- tetragonal PtZn3 (1 1 2) surface (I4/mmm): r2SCAN meta-GGA surface energy 1.2 J/m2
- cubic C3Sc4 (I-43d): r2SCAN+rVV10 share of the heat-carrying phonons' scattering that is by four-phonon collisions at 300 K by the Boltzmann equation in r2SCAN 10.8 %
- tetragonal OSr2Te (P4/nmm): HSEsol volume 30 Å³/atom
- tetragonal AuHf2 (0 0 1) surface (I4/mmm): r2SCAN meta-GGA work function 4.5 eV